| Crystal | Symmetry | Functional | Remark | KF–KBr mixing energy (Fm-3m endmembers as reference) [meV/atom] |
|---|---|---|---|---|
| K2BrF | P4/mmm | DFT (LDA) | doubtful: the cell and its end members may not have kept one structure | 198.1 |
| BrF$_{3}$K$_{4}$ | Pm-3m, cubic | PET-OMAD-S (machine-learned potential) | doubtful: the cell and its end members may not have kept one structure | 158.5 |